Computed values

Lu₂S₂Te in No. 71, (010) face, 10.4 Å thick film by SG4 -> ionization energy 5.5 eV